Within PBE+D3(BJ), AuGaO₂ (P4mm, No. 99) is found to have a calculated band gap of 0.00 eV.
AlNaPt₃ (P6/mmm, No. 191) (+1% uniaxial strain along [0001]) was studied in PBE, where its strain energy equals 0.793 meV per atom and its uniaxial stress (tension positive) equals 1.528 GPa.
GeSn (P6₃mc, No. 186) was studied in HSE06, where its calculated band gap equals 0.00 eV.
Within PBE+D3(BJ), α-SnO (P4/nmm) (+1.6% biaxial strain in the (001) plane, other dimensions held) is found to have a strain energy of 4.093 meV per atom and a direction-averaged in-plane stress σip (positive for tension) of 2.632 GPa.
MoN₂Nb (P6̄m2, No. 187) (+2% biaxial strain in the (0001) plane, other dimensions held) was studied in r2SCAN, where its calculated band gap equals 0.00 eV.
As₃Ga₄P (I4̄2m, No. 121) (-4.5% biaxial strain in the (001) plane, other dimensions held) was studied in PET-OMat-S (machine-learned potential), where its strain energy equals 46.83 meV per atom and its direction-averaged in-plane stress σip (positive for tension) equals -8.000 GPa.
Within MACE-MPA-0 (machine-learned potential), SrPbSn (P63/mmc) is found to have a minimum optical phonon frequency ω_min at the Γ point (imaginary modes negative) of 25.53 cm^-1.
Within revPBE, TaSiC2 (P63mc) is found to have a density of states within about 0.2 eV of the Fermi energy of 0.344 states/eV per atom.